Computed values

DFT-r2SCAN predicts that TbPdGa (Pnma) has a CIELAB lightness L* of 77, an a* coordinate in CIELAB color space of 4, a CIELAB yellow-blue coordinate b* of 11 and a chroma C* of 11.